a free-standing (010) film of 6 cation layers cut from antipolar orthorhombic (Pbca) ZrO2, indexed on a 10.1 × 5.3 × 5.1 Å cell, at +3% biaxial strain, bare by PBEsol on r²SCAN+rVV10 geometries (remark: not checked against measurements) => energy of the equally strained parent crystal relative to the unstrained bulk monoclinic (P21/c) phase 124.3 meV per cation
polar o-phase (Pca21) HfO₂ (001) film with 6 layers of metal ions and vacuum on both sides, ε_biaxial = +3%, bare slab, polar axis ∥ [001], +/− faces defined by as-cut P by PBEsol on r²SCAN+rVV10 geometries (remark: not checked against measurements) => energy of the equally strained parent crystal relative to the unstrained bulk monoclinic (P21/c) phase 139.6 meV per cation
substrate-free Hf₀.₅Zr₀.₅O₂ film 6 cation layers thick, cut parallel to the (100) plane of the antipolar Pbca crystal, (hkl) in the 10.0 × 5.2 × 5.1 Å cell setting, Hf/Zr ordered in alternate planes, in-plane εxx = εyy = -3%, no adsorbates by HSE06 on r²SCAN+rVV10 geometries (remark: not checked against measurements) => energy of the equally strained parent crystal relative to the unstrained bulk monoclinic (P21/c) phase 137.2 meV per cation